BeCdZnTe₃ (11-20) (P3m1), 4.3 Å thin film by WC => ionization potential 5.59 eV
GaAl₃N₂P₂ (11-20) (P3m1), 7.0 Å thin film by r2SCAN meta-GGA => ionization potential 5.52 eV
Sr₂MnO₃Cl (100) (P4/nmm), 7.7 Å thin film by DFT-LDA => ionization potential 3.50 eV
lithium azide (LiN₃) (C2/m), (010) surface plane, 6.6 Å thin film by DFT (PBEsol) => ionization potential 5.97 eV